First-principles data

[LDA] InSe3 in #1 (remark: doubtful): reciprocal of the direction-averaged inverse hole effective mass = 0.874 m_0
[r2SCAN+D3(BJ)] GaBP2 in R3m: reciprocal of the direction-averaged inverse hole effective mass = 0.260 m_0
[r2SCAN+rVV10] RbSrSbCl6 in P312 (remark: doubtful): reciprocal of the direction-averaged inverse hole effective mass = 2.755 m_0
[PBEsol] Li2ZnThTe4 in #10: reciprocal of the direction-averaged inverse hole effective mass = 0.424 m_0
[LDA] Ba5Se4Te in #87: reciprocal of the direction-averaged inverse hole effective mass = 0.413 m_0
[r2SCAN] RbKAuAs in #11 (remark: doubtful): reciprocal of the direction-averaged inverse hole effective mass = 1.790 m_0
[r2SCAN] In4AlP5 in #44: reciprocal of the direction-averaged inverse hole effective mass = 0.236 m_0, largest normal-mode wavenumber at the simulation cell's Brillouin-zone center = 416.7 1/cm
[r2SCAN-L] HgAsP in R3m: reciprocal of the direction-averaged inverse hole effective mass = 0.354 m_0
[r2SCAN] CsRbHCl in #160 (remark: doubtful): reciprocal of the direction-averaged inverse hole effective mass = 6.693 m_0
[HISS] Fr2MoOI5 in #107 (remark: not the ground state): reciprocal of the direction-averaged inverse hole effective mass = 0.808 m_0, maximum spin magnetic moment on a single atom = 0.488 Bohr magnetons
[LDA] MgTiIrGa in #216: reciprocal of the direction-averaged inverse hole effective mass = 0.696 m_0
[LDA] In2GeF4 in #139: reciprocal of the direction-averaged inverse hole effective mass = 2.091 m_0, G_VRH = 20.57 GPa, E_VRH = 53.45 GPa, elastic stiffness c11 = 75.43 GPa, elastic stiffness c12 = 51.93 GPa
[mBEEF] RbKSe in #62: reciprocal of the direction-averaged inverse hole effective mass = 1.921 m_0
[TASK] GaAl3AsSb3 in #160: reciprocal of the direction-averaged inverse hole effective mass = 0.198 m_0
[LDA] K2ZnZrS4 in #10: reciprocal of the direction-averaged inverse hole effective mass = 0.529 m_0, G_VRH = 25.25 GPa, E_VRH = 65.85 GPa, Poisson's ratio (Voigt–Reuss–Hill average) = 0.304, longitudinal sound velocity vl (polycrystalline) = 5.038 km/s
[r2SCAN] Mg4Zn3HgAs4 in #1: reciprocal of the direction-averaged inverse hole effective mass = 0.213 m_0
[PBEsol] NaYSeTe in #160 (remark: doubtful: two programs disagree under PBEsol): reciprocal of the direction-averaged inverse hole effective mass = 0.363 m_0
[r2SCAN] Mg2Hg2TeSe3 in #42: reciprocal of the direction-averaged inverse hole effective mass = 0.263 m_0, largest normal-mode wavenumber at the simulation cell's Brillouin-zone center = 277.1 1/cm, mixing energy relative to MgHgTe2 and MgHgSe2 in the P-4m2 structure = 7.515 meV/atom
[SCAN+rVV10] Tl2AsF5 in #107: reciprocal of the direction-averaged inverse hole effective mass = 3.465 m_0
[PBEsol] CdAt3 in C2 (remark: doubtful): reciprocal of the direction-averaged inverse hole effective mass = 1.044 m_0
[LDA] NaSrSb in #216 (remark: doubtful): reciprocal of the direction-averaged inverse hole effective mass = 3.473 m_0
[mBEEF] Mg3Te2Cl2 in #199: reciprocal of the direction-averaged inverse hole effective mass = 0.791 m_0
[SOGGA11] Cd3HgSTe3 in #156: reciprocal of the direction-averaged inverse hole effective mass = 0.280 m_0, G_VRH = 12.51 GPa, E_VRH = 32.91 GPa, elastic stiffness c11 = 49.29 GPa, elastic stiffness c12 = 24.13 GPa
[PBEsol] Rb2TeO4 in #139: reciprocal of the direction-averaged inverse hole effective mass = 2.343 m_0, G_VRH = 35.52 GPa, E_VRH = 88.79 GPa, elastic stiffness c11 = 180.2 GPa, elastic stiffness c12 = 26.63 GPa, elastic stiffness c13 = 21.94 GPa